Simulation summary

1. Be2Zn3SSe4 (space group R3m), at 4 GPa: r2SCAN volume 19 Å3/atom
2. MoAlB4 (space group P6/mmm), -0.8% uniaxial strain along [1-100]: PET-OMat-S (machine-learned potential) volume 9 Å3/atom